First-principles data

Within RPBE on r²SCAN geometries, solute Pd atoms in hafnium metal (P6$_{3}$/mmc, hexagonal) (remark: the same calculation in r2SCAN missed its lab check) is found to have an equilibrium activation enthalpy of interstitial diffusion, with its most stable site as the zero of energy of 2.31 eV.

Within r²SCAN, solute Ag atoms in dipalladium silicide (P$\bar{6}$2m, hexagonal) (Δμ$_{i}$ ≤ 0 and vacancy E$_{f}$ ≥ 0 as the only bounds on the rich limits, no limits from other compounds) (remark: not checked against measurements; this route is in doubt) is found to have an activation energy for interstitial diffusion at equilibrium under Pd-rich conditions, referenced to the most stable site of 4.44 eV and an activation energy for interstitial diffusion at equilibrium under Si-rich conditions, referenced to the most stable site of 4.21 eV.

Within optB86b-vdW on r²SCAN geometries, solute Mo atoms in hafnium monocarbide (Fm$\bar{3}$m, cubic) (Δμ$_{i}$ ≤ 0 and vacancy E$_{f}$ ≥ 0 as the only bounds on the rich limits, no limits from other compounds) (remark: not checked against measurements) is found to have an activation energy for interstitial diffusion at equilibrium under Hf-rich conditions, referenced to the most stable site of 9.12 eV and an activation energy for interstitial diffusion at equilibrium under C-rich conditions, referenced to the most stable site of 10.54 eV.